Simulation summary

Compound  Case  Functional  Shortest center-to-ligand Li-O distance [Å]  Maximum centre–ligand Li–O bond distance [Å]  Intrinsic atomic orbital partial charge on the central lithium [e]  Q$_{Bader}$ of the central Li [e]
gaseous Li(mmp)  mmp: 1-methoxy-2-methyl-2-propoxo  PBE0-D3(BJ)  1.695  1.906  0.88  0.91